We ran DFT-r2SCAN on MoZn7 (Fm-3m) and found that its magnetic moment is 0.00 μB per atom. When ordered K0.5Na0.5H (Fd-3m) is calculated with rev-vdW-DF2, the magnetic moment is 0.00 μB per atom. When IrNiO6Sr2 (C2/m) is calculated with r²SCAN+U, the magnetic moment is 0.00 μB per atom. When Sc2HfSnB (P4/mmm) is calculated with DFT-r2SCAN, the magnetic moment is 0.00 μB per atom. We ran DFT-r2SCAN on IK2NO3 (R32) and found that its magnetic moment is 0.00 μB per atom. We ran DFT-PBEsol on Al2GaPd2 (P-3m1) and found that its magnetic moment is 0.00 μB per atom. We ran DFT-r2SCAN on AuCsSe2 (P4/mbm) and found that its magnetic moment is 0.00 μB per atom. We ran DFT-HSE06 on CaClPZn (P63mc) and found that its magnetic moment is 0.00 μB per atom.